Computed values

film of P6/mmm YSi2(10-11) on Cmc21 Si2N2O(110) by r2SCAN+rVV10 -> shortest interatomic distance across the interface 1.78 Å, interfacial dipole shift -0.86 eV
film of P-3m1 Sb2Te(0001) on Cmcm TlI(001) by r2SCAN+rVV10 -> shortest interatomic distance across the interface 3.49 Å, interfacial dipole shift 0.05 eV
film of Pm-3m ErMg(110) on F-43m BP(110) by r2SCAN+rVV10 -> shortest interatomic distance across the interface 2.35 Å, interfacial dipole shift -1.63 eV
Pm-3m TmTl(100) on Fd-3m ZnAl2O4(100) by r2SCAN+rVV10 -> shortest interatomic distance across the interface 2.12 Å, interfacial dipole shift -1.08 eV
Fm-3m ErSb(100) on F-43m LiAlSi(110) by r2SCAN+rVV10 -> shortest interatomic distance across the interface 2.63 Å, interfacial dipole shift 0.25 eV
film of Fddd TiSi2(111) on P-3m1 MgBe2N2(10-11) by r2SCAN+rVV10 -> shortest interatomic distance across the interface 1.91 Å, interfacial dipole shift 1.64 eV
film of F-43m BP(100) on Ia-3 In2O3(100) by r2SCAN+rVV10 -> shortest interatomic distance across the interface 1.28 Å
film of P41212 Ti5Si4(101) on F-43m BP(110) by r2SCAN+rVV10 -> shortest interatomic distance across the interface 2.10 Å, interfacial dipole shift -0.64 eV
film of P-6m2 MoP(0001) on Pnna SnWO4(010) by r2SCAN+rVV10 -> shortest interatomic distance across the interface 2.08 Å, interfacial dipole shift 0.33 eV
film of Pm-3n W(110) on Pm-3m Ca3SnO(110) by r2SCAN+rVV10 -> shortest interatomic distance across the interface 2.18 Å, interfacial dipole shift 2.72 eV
I-42m Zr3GeO8(001) on Fd-3m Ca2Ta2O7(100) by r2SCAN+rVV10 -> shortest interatomic distance across the interface 2.00 Å, interfacial dipole shift -0.96 eV
P63/mmc Tb(0001) on P3m1 CuScS2(11-20) by r2SCAN+rVV10 -> shortest interatomic distance across the interface 2.64 Å, interfacial dipole shift -0.63 eV